Calculated properties

Compound  Space group  System  Method  Remark  Result
Fe1 Mn1 Ni7 Pt2  Cm  -  DFT-LDA  -  magnetic moment per atom 1.00 μB per atom
Cu1 Rh4 Zr5 (110)  P4/mmm  7.0 Å thick film  AM05  -  electronic density of states near the Fermi level (within about 0.2 eV) 0.758 states/eV per atom
Hf1 Nb2 O8 Ti1  Pmm2  neutral vacant Nb site (site 2 of 2), 24 atoms per supercell, pure elements as reference  r2SCAN meta-GGA  -  defect formation enthalpy ΔH_f 5.17 eV
Cu1 Pd3 Se6  R3  -  r2SCAN+rVV10  -  electronic density of states near the Fermi level (within about 0.4 eV) 0.411 states/eV per atom
Al2 Bi1 La1 O6  R3  Bi-site Pb, 1/4 substitution  r2SCAN meta-GGA  -  a-axis length 5.371 Å; cell parameter along the c axis 13.15 Å; average distance from the dopant site to its 6 nearest neighbors 2.453 Å; atomic volume change ΔΩ/Ω_0 -0.084 %
Bi1 Zr1 (001)  P2₁3  5.8 Å thick film  HSE06 hybrid DFT  doubtful: it includes the strain energy of another functional's geometry  γ_surf 0.47 J m-2
RuPt  R-3m  Ag substituting for Ru, 1 in 16  BLYP  -  electronic density of states near the Fermi level (within about 0.4 eV) 1.257 states/eV per atom
Se1 Te3 W2  P2/m  two-dimensional crystal, 1 monolayer  rVV10  doubtful  E_vac − E_CBM 3.91 eV
Co2 Ni1 Ru2 Si10  -  (110) surface slab, film thickness ~9 Å, plane indexed on the ordered lattice, V replacing the outermost Co atoms  HSE12  -  calculated bandgap energy 0.00 eV
Pd2Si  P31m  Rh substituting for Pd (4-fold site), 1 in 18  r2SCAN meta-GGA  -  a-axis length 6.433 Å; cell parameter along the c axis 3.538 Å; average distance from the dopant site to its 4 nearest neighbors 2.361 Å; atomic volume change ΔΩ/Ω_0 -0.178 %
Pt3 Rh1 (112̄0)  R3̄m  6.9 Å thick film  HSE06 hybrid DFT  -  electronic density of states near the Fermi level (within about 0.2 eV) 0.857 states/eV per atom
V4MnAl  P4/mmm  (110) surface, 8.4 Å film  DFT (PBEsol)  -  electronic density of states near the Fermi level (within about 0.2 eV) 1.030 states/eV per atom
C4 Ga1 Ti8  I4/m  -  DFT (PBEsol)  -  electronic density of states near the Fermi level (within about 0.4 eV) 0.606 states/eV per atom; arithmetic mean of the Voigt and Reuss shear moduli 69.01 GPa; aggregate Young's modulus Y (VRH) 180.0 GPa; elastic stiffness constant C11 205.6 GPa; elastic stiffness constant C12 154.0 GPa; elastic stiffness constant C13 80.80 GPa
Al3 Mn1 Si2 Y3  P6̄2m  -  DFT-LDA  not the ground state  electronic density of states near the Fermi level (within about 0.4 eV) 0.538 states/eV per atom; near-E_F spin polarization -45.91 %; maximum atom-resolved spin moment 1.992 Bohr magnetons
I4 Te1  P1̄  -  rVV10  -  a-axis length 7.107 Å; lattice constant b 7.260 Å; cell parameter along the c axis 8.496 Å
zinc-blende InSb  F-43m  Zn substituting for In, 1 in 16  r2SCAN meta-GGA  -  substitutional energy 0.43 eV